First-principles data

formula	case	method	remark	result
α-cristobalite SiO2(101) surface with 4.9 single silanol groups/nm²	reaction O-InEt2* + NH3 → O-InEt(NH2)* + C2H6 (co-reactant's ligand exchange; following O-H* + InEt3 → O-InEt2* + C2H6; the grafted In is bonded to one O and one OH of the surface), cell area 1.63 nm²	transition-state theory on RPBE//r²SCAN+rVV10	r2SCAN+rVV10 missed its lab check on barriers; a lower path may exist	log10 of the number of barrier crossings per second per free site from the gas at 1 Torr and 100 °C -7.4; log10 of the number of barrier crossings per second per free site from the gas at 1 Torr and 200 °C -5.3; log10 of the number of barrier crossings per second per free site from the gas at 1 Torr and 300 °C -3.9; log10 of the number of barrier crossings per second per free site from the gas at 1 Torr and 400 °C -2.8; base-10 logarithm of the forward reaction rate constant (s⁻¹) from the adsorbed complex at 100 °C -4.3; base-10 logarithm of the forward reaction rate constant (s⁻¹) from the adsorbed complex at 200 °C -0.6
Si(100)-(2×1):Cl with one Cl per dimer atom	etch step Cl2(g) → Cl (held as an anion, near the surface but with no covalent bond to it) + Cl (on the site's own Si and its neighbour Si), with the surface's Si-Si (the named bond) parted (the first reaction of Cl2 near the Si-Si dimer bond of (*Si)2(*SiCl)SiCl; biaxially strained by -2%), cell area 1.14 nm²	transition-state theory on HSE06-D3(BJ)//r²SCAN+rVV10 with a ωB97M-V cluster correction	r2SCAN+rVV10 missed its lab check on barriers; another bond may react more easily	decadic logarithm of the barrier-crossing frequency per vacant site in s⁻¹ from the gas at 1 Torr and 25 °C -14.5; decadic logarithm of the barrier-crossing frequency per vacant site in s⁻¹ from the gas at 1 Torr and 250 °C -7.2; decadic logarithm of the barrier-crossing frequency per vacant site in s⁻¹ from the gas at 1 Torr and 600 °C -3.2; log10 k (k in s⁻¹, reaction from the adsorbed state, 25 °C) -7.1; log10 k (k in s⁻¹, reaction from the adsorbed state, 250 °C) 0.9